Compound, Space group, System, Functional, d(Si–C) of the most stretched bond at tensile strain ε = 12.5% [Å], d(Si–C) of the most stretched bond at tensile strain ε = 15% [Å], d(Si–C) of the most stretched bond at tensile strain ε = 17.5% [Å], d(Si–C) of the most stretched bond at tensile strain ε = 20% [Å], d(Si–C) of the most stretched bond at tensile strain ε = 22.5% [Å], d(Si–C) of the most stretched bond at tensile strain ε = 25% [Å]
silicon carbide, "F-43m, cubic", "in tension along [100], other stresses relaxed", DFT (r2SCAN), 1.944, 1.959, 1.975, 1.993, 2.011, 2.031